When a sheet of CaCdBr4 (C2/m) (2 layers) is calculated with HSEsol, the calculated minimum direct band gap is 4.417 eV.